First-principles data

Formula; Symmetry; System; Theory; Result; observed
Ag; Fm-3m; (110) surface, 7.2 Å film; GGA-PBEsol; vacuum work function 4.30 eV; work function 4.52 eV (single crystal, (110) face, photoelectric)
L10 NiPd; P4/mmm; -; revTPSS; magnetization M 0.56 μB/atom; -
Ge2Si4W3; -; slab model of the (100) surface, ~12 Å thick ({112} of the parent tetragonal lattice), outermost Si replaced by Pt; revPBE; vacuum work function 4.46 eV; -
GeHfMg2O6; Cm; -; GGA-PBEsol; CBM effective mass 0.41 m₀; -
indium monotelluride (100); C2/m; film 11.5 angstroms in thickness; GGA-PBEsol; vacuum work function 4.32 eV; -
hexagonal close-packed rhodium metal (0001); -; film 10.8 angstroms in thickness; WC; D(E) averaged from about 0.2 eV below to about 0.2 eV above E_F 1.661 states/eV per atom; -
ordered Ga0.125Al0.875 (11-20); R-3m; film 5.5 angstroms in thickness; DFT-LDA; surface energy σ 1.04 J m-2; -
InAl2P2As; Imm2; (100) surface, 8.0 Å film; GGA-PBE; valence band maximum below the vacuum level 5.55 eV; -